SiH3Cl* → SiH3* + Cl* on the Si-terminated Mo3Si(110) surface with 3.0 CO/nm² preadsorbed (surface cell area 1.35 nm²) was studied in r2SCAN+rVV10//rev-vdW-DF2 (remark: the same calculation in rev-vdW-DF2 missed its lab check on clean surfaces' barriers), where its transition-state energy relative to the adsorbed reactant equals 0.24 eV, its reverse Ea relative to isolated adsorbed products equals 0.24 eV, its ETS − E(gas-phase reactant) equals -1.40 eV and its difference in gas-referenced transition-state energy between the covered and clean surfaces (covered − clean) equals 0.06 eV.
Within r2SCAN+rVV10//rev-vdW-DF2, Rh(Me-amd)(CO)2* → Rh(CH3NC(CH3)NCH2)(CO)2* + H* on Rh(111) with 10.2 O nm⁻² preadsorbed (1.57 nm² cell, Me-amd: N,N'-dimethylacetamidinate) (remark: the same calculation in rev-vdW-DF2 missed its lab check on clean surfaces' barriers; the slab's lower magnetic state isn't used; it binds differently on the clean surface) is found to have a difference in gas-referenced transition-state energy between the covered and clean surfaces (covered − clean) of 1.93 eV.
Within PBE0-D3(BJ)//ωB97X-D3(BJ) (ωB97X-V for some structures), the gas-phase ligand exchange W(CH3)6 + AlH3 → WH(CH3)5 + AlH2(CH3) (remark: not checked against measurements) is found to have a singlet TS enthalpy at 298 K with respect to the isolated reactants (step 1 of 2) of -22.4 kJ mol⁻¹.
An In atom (bonded to 6 O; 3.57 Å from the defect) at interstitial H (charge -1; as H on metal; nearest metals Ga at 1.5 Å, Ga at 2.7 Å, Ga at 2.8 Å, Ga at 2.9 Å and Ga at 3.1 Å) in amorphous oxide of In and Ga in the atomic ratio 1:5 was studied in r2SCAN meta-GGA (remark: such values missed their lab check, which had only other elements; a learned potential made the glass; usually not the lowest form at this charge), where its ¹¹⁵In quadrupolar coupling constant C_Q equals 278 MHz and its EFG asymmetry parameter η equals 0.70.